Within ωB97X-D3(BJ), the gas-phase reaction between HfF4 and SiHCl yielding the insertion product Hf(SiHClF)F3 (remark: an atom bridges the metal and another atom in the product) is found to have a Hf Hirshfeld charge (product) of 0.80 e and a Si Hirshfeld charge (product) of 0.29 e.